Computed values

formula; symmetry; case; method; remark; surface energy [J/m²]
LaIr2Ge2; P4/nmm; (100) surface, 4.3 Å film; LDA; doubtful: it includes the strain energy of another functional's geometry; 1.53
tetragonal NiMoNb2; #123; (110) face, 9.1 Å thick film; MS-PBEl; doubtful: it includes the strain energy of another functional's geometry; 2.35
alpha-UO3; #164; (10-10) face, 13.0 Å thick film; HSE06; -; 0.61
orthorhombic CuBSe2; #33; (010) face, 7.3 Å thick film; SevenNet-l3i5 (machine-learned potential); -; 0.17
tetragonal Ni4Pd; #87; (110) face, 8.0 Å thick film; r2SCAN; -; 2.48
tetragonal SnPtRuSc; #119; (100) face, 10.7 Å thick film; r2SCAN+SOC; -; 1.69
MgYRh; P-62m; (10-10) surface, 12.5 Å film; PET-OMAD-S (machine-learned potential); -; 1.20
Ba2TaS2Se2; I4/mmm; (100) surface, 9.5 Å film; r2SCAN; -; 0.54
CdSnAsSb; R3m; (11-20) surface, 8.9 Å film; MS-PBEl; doubtful: it includes the strain energy of another functional's geometry; 0.39
Al2GeSe; I-42d; (110) surface, 8.1 Å film; PET-OMAD-S+D3(BJ) (machine-learned potential); -; 0.89
monoclinic ordered Mg0.5Zn0.5Se0.75Te0.25; #8; (010) face, 4.2 Å thick film; MS1; doubtful: it includes the strain energy of another functional's geometry; 0.31
tetragonal Ga3IrLa; #107; (100) face, 8.6 Å thick film; PET-OMat-S (machine-learned potential); -; 0.95
tetragonal CuNiLaSi2; #129; (100) face, 6.1 Å thick film; r2SCAN; -; 1.53
tetragonal Nb4Ta3; #139; (110) face, 11.6 Å thick film; r2SCAN; -; 2.37
monoclinic AgLa2F8; #12; (010) face, 5.6 Å thick film; HISS; doubtful: it includes the strain energy of another functional's geometry; 0.42
tetragonal SnRhIrLaP; #129; (100) face, 6.2 Å thick film; r2SCAN; -; 1.12
NaCl-type NpSb; -; (001) face, 15.3 Å thick film; r2SCAN; -; 0.27
orthorhombic ZnAu4Ge; #70; (010) face, 4.5 Å thick film; HSE06; doubtful: it includes the strain energy of another functional's geometry; 0.76
Y2Ni2Ga; Immm; (010) surface, 10.6 Å film; PBEsol; -; 1.51
tetragonal Ni4GdAs2; #136; (100) face, 10.8 Å thick film; PBEsol; -; 1.81
orthorhombic ordered Ni2Ge0.5Si0.5; #31; (100) face, 3.7 Å thick film; r2SCAN; doubtful: it includes the strain energy of another functional's geometry; 1.89
trigonal ordered Zr0.5Ti0.5N; #164; (10-10) face, 6.3 Å thick film; PET-MAD-S 1.6 (machine-learned potential); -; 2.78
monoclinic AlGa3BAs5; #8; (010) face, 3.9 Å thick film; MACE-MPA-0 (machine-learned potential); -; 0.48
monoclinic SnCsFBr2; #11; (010) face, 8.7 Å thick film; optB88-vdW; doubtful: it includes the strain energy of another functional's geometry; 0.36